Simulation summary

Calculations on Si2Cl6 adsorbed on the hydroxylated (-111) surface of monoclinic HfO2 carrying 2.3 terminal OH, 2.3 bridging OH and 2.3 H2O per nm² (coverage 0.76 per nm², reacted: split into Si2Cl4 (on O) and 2 × Cl (on Hf), 2 Si-Cl bonds opened) with ωB97M-V//r2SCAN+rVV10 (remark: not checked against measurements; other products may be lower) yield an adsorption energy of the reacted state relative to the gas-phase molecule (negative if exothermic) of -2.82 eV.
Calculations on Li on Ga's site next to Ti on Ga's site in β-Ga2O3 (C2/m) (charge +2, spin 3/2, on the Ga site with 4 O at a mean 1.84 Å and the Ga site with 6 O at a mean 2.00 Å, about Cs symmetry, nucleus: O with 1 Li at 1.89 Å and 2 Ga at 1.89 to 2.01 Å, 2.99 Å from the atom with the most spin, mean of 2 alike) with r2SCAN on HSE06 geometries (remark: the ground state is unsure) yield an oxygen-17 quadrupole coupling constant (QCC) of -10.6 MHz and a ∫(ρ↑ − ρ↓) dV over the atom's Voronoi cell of 0.744 electrons.
With DD-PBE0 on HSE06 geometries, we obtain for Si replacing Ga neighboring a vacant Ga site (SiGa–VGa) in GaP (gallium(III) phosphide) (charge -1, spin 1/2, about C1 symmetry, nucleus: P with 4 Ga at 2.36 to 2.38 Å, 3.84 Å from the atom with the most spin, the lower in isotropic coupling's size of 2 such) a ∫(ρ↑ − ρ↓) dV over the atom's Voronoi cell of 0.042 electrons.
Calculations on C replacing Al neighboring Ga replacing Al (CAl–GaAl) in corundum (aluminium oxide) (charge +2, spin 1/2, about C1 symmetry, nucleus: O with 4 Al at 1.88 to 2.04 Å, 2.43 Å from the atom with the most spin) with r2SCAN on HSE06 geometries (remark: in a test radical the isotropic part was over 25% off the all-electron value) yield an isotropic part of the ¹⁷O hyperfine tensor of -32.2 MHz and a ¹⁷O anisotropic hfi parameter (A∥ − a)/2 of -31.8 MHz.